DFT results

Crystal & Symmetry & System & Method & Remark & Work function Φ [eV] & experiment \\
\hline
Ni$_{3}$Ga$_{4}$ & C2/m & (0 0 1) face, 9.3 Å thick film & DFT-PBE & - & 4.37 & - \\
PtIrGeSi & Pmn2$_{1}$ & (1 0 0) face, 3.6 Å thick film & DFT-PBEsol & - & 4.76 & - \\
Fe$_{3}$Ga & - & (111) film, ~8 Å thick, outermost Fe replaced by Ni & DFT (LDA) & - & 4.85 & - \\
PtNiSi$_{2}$ & P4mm & (1 1 0) face, 9.2 Å thick film & DFT-PBEsol & - & 4.91 & - \\
MgZnO$_{2}$ & Pmmn & (1 0 0) face, 4.6 Å thick film & revTPSS & - & 4.54 & - \\
anti-CdI2-type Ti$_{2}$O & P$\bar{3}$m1 & (10$\bar{1}$0) face, 12.9 Å thick film & DFT-PBE & - & 3.63 & - \\
TaNb$_{2}$P$_{3}$ & P$\bar{6}$m2 & (11$\bar{2}$0) face, 5.0 Å thick film & DFT-PBE & - & 4.38 & - \\
ZrTe$_{2}$ & P$\bar{3}$m1 & sheet, 5 layers thick & DFT-PBE & - & 4.81 & - \\
CeHfN2 & - & (110) film, about 7 Å thick ({100} on the underlying cubic axes), with Lu for the outermost Ce & DFT (LDA) & doubtful & 2.71 & - \\
PbSnTe2 & - & (110) film, about 10 Å thick ({100} on the underlying cubic axes), with Cd for the outermost Sn & DFT-PBEsol & doubtful & 4.71 & - \\
HfNbC$_{2}$ & P4/mmm & (1 1 0) face, 9.1 Å thick film & DFT (LDA) & - & 3.90 & - \\
Ta$_{3}$Nb$_{2}$C$_{5}$ & Immm & (0 1 0) face, 8.9 Å thick film & DFT-PBE & - & 3.72 & - \\
TiTaNbC3 & Imm2 & (010) surface, 4.4 Å film & rev-vdW-DF2 & - & 3.76 & - \\
Ni$_{3}$Fe & - & (111) film, ~8 Å thick, outermost Ni replaced by Co & AM05 & - & 4.81 & - \\
Ti2VCN2 & Immm & (010) surface, 8.3 Å film & DFT (LDA) & - & 3.73 & - \\
CuGaAl & F$\bar{4}$3m & (1 1 0) face, 6.1 Å thick film & DFT-PBEsol & - & 4.54 & - \\
AlWMo & I4mm & (1 0 0) face, 4.8 Å thick film & DFT-r2SCAN & - & 3.92 & - \\
CuAl$_{4}$ & I4/m & (0 0 1) face, 5.9 Å thick film & DFT-PBE & - & 4.46 & - \\
Nb$_{3}$NiZn & I4mm & (1 1 0) face, 7.0 Å thick film & DFT-PBE & - & 4.49 & - \\
BiNbTe4 & Imma & (110) surface, 8.5 Å film & AM05 & - & 4.87 & - \\
NbW & Cmmm & (010) surface, 6.7 Å film & DFT (LDA) & - & 4.93 & - \\
MoSSe & - & point defect Cl$_\text{Se}$ in a sheet, 25% Cl substitution & DFT-r2SCAN & doubtful & 3.96 & - \\
CoCu$_{3}$ & Pm$\bar{3}$m & (1 1 1) face, 8.2 Å thick film & revPBE & - & 4.29 & - \\
SnTiSe$_{4}$ & - & point defect In$_\text{Sn}$ in a sheet, 25% In substitution & rSCAN & - & 6.04 & - \\
Cu$_{2}$ZnPbS$_{4}$ & I$\bar{4}$ & (1 0 0) face, 13.9 Å thick film & revPBE+D3(BJ) & - & 5.33 & - \\
PtNiGeSi & P4mm & (110) surface, 4.8 Å film & revPBE & - & 4.58 & - \\
Ge & P6$_{3}$/mmc & (0001) face, 7.4 Å thick film & r²SCAN+SOC & - & 3.76 & Ge (Fd-3m): work function 4.8 eV (in vacuum) \\
ZrTiN & Cmmm & (0 1 0) face, 3.8 Å thick film & DFT-PBE & - & 3.48 & - \\
Ni2GeSi & P21/m & (010) surface, 6.7 Å film & DFT-PBEsol & - & 4.74 & - \\
HfSnS$_{2}$Se$_{2}$ & P2/m & sheet, 2 layers thick & DFT (LDA) & - & 6.12 & - \\
In$_{2}$GaTe$_{3}$ & Immm & (1 0 0) face, 8.7 Å thick film & DFT (LDA) & - & 4.79 & - \\
K$_{2}$PdF$_{4}$ & I4/mmm & (0 0 1) face, 19.2 Å thick film & DFT-PBEsol & - & 3.01 & - \\